compound	space group	theory	total magnetic moment per atom [μB per atom]
orthorhombic perovskite PbZrO3	#55	DFT (r2SCAN)	0.00
x-Ca2SiO4	-	DFT (r2SCAN)	0.00
tetragonal ScPtAl5	#123	DFT (r2SCAN)	0.00
hexagonal ScHf3N2	#194	DFT (r2SCAN)	0.00